{"formula": "cubic RuMn₂Ge", "sg": "#216", "xc": "r2SCAN", "mass density [g/cc]": 8.71, "energy relative to competing phases [meV atom⁻¹]": 35, "atomization energy per atom [eV/atom]": 4.38, "total density of states (TDOS) at E_F [per eV per atom]": 0.64}
{"formula": "tetragonal NbSr₂O₄", "sg": "#139", "xc": "r2SCAN", "mass density [g/cc]": 5.40, "energy relative to competing phases [meV atom⁻¹]": 28, "atomization energy per atom [eV/atom]": 6.10, "total density of states (TDOS) at E_F [per eV per atom]": 0.24}
{"formula": "monoclinic SnGeTe₂", "sg": "#6", "case": "Co at an interstitial site (Coᵢ)", "xc": "r2SCAN+rVV10, against HSE06's band edges", "acceptor energy level E_A measured from the top of the valence band [eV]": 0.05, "deepest defect level measured from the nearest band edge [eV]": 0.05}
{"formula": "Rb2UO4", "sg": "I4/mmm", "xc": "HSE06", "computed E_g^dir [eV]": 3.96, "computed band-gap energy (incl. SOC) [eV]": 3.10}
{"formula": "(101̄3)-oriented dhcp La surface", "xc": "r2SCAN+rVV10", "remark": "perhaps lowered by a distortion", "γ_surf [J/m^2]": 0.93}
{"formula": "(110)-oriented triclinic K₃Ge(OH)S₃·H₂O surface", "sg": "#2", "xc": "r2SCAN+rVV10", "γ_surf [J/m^2]": 0.38}
{"formula": "monoclinic ScCu₈Sr₁₅O₂₄", "sg": "#5", "xc": "r2SCAN+U", "heat of formation [eV/atom]": -2.40}
{"formula": "monoclinic Nb₅ZrC₅", "sg": "#12", "case": "isolated B impurity", "xc": "r2SCAN", "enthalpy of solution of B substituting for C [eV]": -0.80, "ΔH_sol(B on C site) at saturation [eV]": 0.61, "B_C defect relaxation volume ΔV_rel [Å3]": 2.5}
{"formula": "tetragonal SnZnMgO₄", "sg": "#91", "xc": "r2SCAN+U, scaled to measurement", "photoluminescence (PL) emission energy of divalent manganese from r2SCAN with a Hubbard U correction [eV]": 2.53}
{"formula": "In2GeS", "sg": "I-42d", "xc": "HSEsol", "heat of formation [eV/atom]": -0.28}
{"formula": "orthorhombic IrBi₃O₇", "sg": "#63", "xc": "r2SCAN", "heat of formation [eV/atom]": -1.14}
{"formula": "tetragonal Mo₄GdNa₅O₁₆", "sg": "#88", "case": "neutral vacant Mo site (Va_Mo)", "xc": "r2SCAN", "total magnetic moment difference (cell with one vacancy minus perfect cell) [μ_B]": -2}
{"formula": "DyMg3", "sg": "Fm-3m", "xc": "r2SCAN", "remark": "4f levels left out", "computed VBM–CBM gap [eV]": 0.00}
{"formula": "Sr2GeO4", "sg": "P21/c", "xc": "HSE06", "heat of formation [eV/atom]": -2.58}
{"formula": "tetragonal ZnCu₂O₄", "sg": "#141", "xc": "r2SCAN", "mean atomic volume [Å³/atom]": 10.9}
{"formula": "BaBi2O5", "sg": "Cmcm", "xc": "r2SCAN", "heat of formation [eV/atom]": -1.58}
{"formula": "monoclinic Cu₁₃Ge₂", "sg": "#12", "xc": "r2SCAN", "mass density [g/cc]": 9.02, "energy relative to competing phases [meV atom⁻¹]": 12, "atomization energy per atom [eV/atom]": 3.88, "total density of states (TDOS) at E_F [per eV per atom]": 0.28}
{"formula": "Bi2W2O9", "sg": "Pbcn", "xc": "r2SCAN", "net magnetic moment μ [μB per atom]": 0.00}
{"formula": "monoclinic HgAg₂SiSe₃S", "sg": "#8", "xc": "HSE06 with spin-orbit coupling", "computed VBM–CBM gap [eV]": 1.08}
{"formula": "Nb2O3", "sg": "C2/c", "case": "interstitial He", "xc": "r2SCAN", "M_tot(host cell + one He atom) − M_tot(host cell) [μ_B]": 0.00}
{"formula": "orthorhombic Ag₃CaBa", "sg": "#63", "xc": "r2SCAN+rVV10", "bulk modulus B_0 [GPa]": 39}
{"formula": "In7OsAs8S32", "sg": "C2", "xc": "r2SCAN", "remark": "the magnetic order is undecided", "net magnetic moment μ [μB per atom]": 0.02}
{"formula": "(021)-oriented tetragonal Sn₇CuBa₂₄O₄₀ surface", "sg": "#82", "xc": "r2SCAN", "γ_surf [J/m^2]": 0.62}
{"formula": "La2Ir3Ge5", "sg": "Ibam", "xc": "r2SCAN", "mean atomic volume [Å³/atom]": 18.9}